Task: estimate the DFT (r2SCAN) result for Rb<sub>2</sub>KTlI<sub>4</sub> in No. 10 (+2.4% strain along the [100] axis, no transverse cell relaxation).
Answer: average nearest-neighbour interatomic distance 3.606 angstrom, min. Tl–1NN distance 3.576 angstrom and maximum distance from Tl to its first-shell neighbors 3.614 angstrom

Q: What does DFT (r2SCAN) give for Y<sub>3</sub>N<sub>2</sub> in No. 166 (lattice parameters set to Sc<sub>3</sub>N<sub>2</sub> values)?
A: The average nearest-neighbour interatomic distance is 2.251 angstrom and the avg. 1NN shell distance (Y site) is 2.275 angstrom.

Q: What does r2SCAN+rVV10 give for SnHfS<sub>2</sub>Se<sub>2</sub> in No. 156 (lattice parameters set to SnPtS<sub>2</sub>Se<sub>2</sub> values)?
A: The average nearest-neighbour interatomic distance is 2.587 angstrom and the mean Hf-site bond distance (CN = 6) is 2.594 angstrom.

Task: estimate the DFT (r2SCAN) result for Na<sub>2</sub>SnF<sub>6</sub> in No. 162 (lattice parameters set to Na<sub>2</sub>TiF<sub>6</sub> values).
Answer: average nearest-neighbour interatomic distance 2.025 angstrom and mean Sn-site bond distance (CN = 6) 1.969 angstrom

Task: estimate the DFT (r2SCAN) result for CsTiO<sub>6</sub>Cl in No. 149 (+2.4% biaxial (0001) strain at constant perpendicular cell length).
Answer: average nearest-neighbour interatomic distance 1.876 angstrom, min. Cl–1NN distance 1.690 angstrom and maximum distance from Cl to its first-shell neighbors 1.690 angstrom

Task: estimate the DFT (r2SCAN) result for SrPdAuAg in No. 119 (lattice parameters set to CaPdAuAg values).
Answer: average nearest-neighbour interatomic distance 2.973 angstrom and mean Sr-site bond distance (CN = 12) 2.980 angstrom

Q: What does hybrid DFT (HSE06) give for AgCNSe in No. 58 (lattice parameters set to AgCNS values)?
A: The average nearest-neighbour interatomic distance is 1.579 angstrom and the avg. 1NN shell distance (Se site) is 1.808 angstrom.

Task: estimate the hybrid DFT (HSE06) result for NaTlTe<sub>2</sub> in No. 115 (lattice parameters set to NaInTe<sub>2</sub> values).
Answer: average nearest-neighbour interatomic distance 2.891 angstrom and mean Tl-site bond distance (CN = 4) 2.843 angstrom

Q: What does DFT (r2SCAN) give for PtPd<sub>2</sub>Au in No. 123 (lattice parameters set to PtPd<sub>2</sub>Cu values)?
A: The average nearest-neighbour interatomic distance is 2.716 angstrom and the mean Au-site bond distance (CN = 12) is 2.720 angstrom.

Task: estimate the DFT (r2SCAN) result for Ag<sub>3</sub>Cd<sub>2</sub>BiO<sub>6</sub> in No. 12 (-3% biaxial (010) strain at constant perpendicular cell length).
Answer: average nearest-neighbour interatomic distance 2.060 angstrom, min. Bi–1NN distance 2.085 angstrom and maximum distance from Bi to its first-shell neighbors 2.095 angstrom

Task: estimate the DFT (r2SCAN) result for Mg<sub>2</sub>Zn<sub>4</sub>S<sub>3</sub>Te<sub>3</sub> in No. 156 (lattice parameters set to Cd<sub>2</sub>Zn<sub>4</sub>S<sub>3</sub>Te<sub>3</sub> values).
Answer: average nearest-neighbour interatomic distance 2.493 angstrom and mean Mg-site bond distance (CN = 4) 2.623 angstrom

Task: estimate the DFT (r2SCAN) result for WIr in Cmmm (on the lattice of VIr).
Answer: average nearest-neighbour interatomic distance 2.500 angstrom and mean W-site bond distance (CN = 11) 2.652 angstrom